Calculated properties

Calculations on TiCuSn (No. 186) with r²SCAN yield a ρ of 7.59 g/cm^3, a decomposition energy (negative if stable) of 9 meV/atom, an energy of cohesion of 4.18 eV/atom and a Fermi-level density of states of 0.45 per eV per atom.